crystal	functional	remark	upper bound on log10(k∞/s⁻¹) at 200 °C	upper bound on log10(k∞/s⁻¹) at 300 °C	upper bound on log10(k∞/s⁻¹) at 400 °C
gas-phase reaction BCl(OiPr)2 → BCl(OiPr) + OiPr	a collision-limit estimate on r2SCAN-D4//PBE0-D3(BJ)	not checked against measurements	-38.1	-27.8	-20.6